Q: What does MS1 give for a 2D sheet of trigonal Hf<sub>2</sub>TiSe<sub>6</sub> [No. 162] (layer count 2)?
A: The electron affinity is 5.15 eV.

Q: What does DFT-r2SCAN give for the (100) surface of AgVF6 [C2/m] (3.9 Å film)?
A: The electron affinity is 6.57 eV.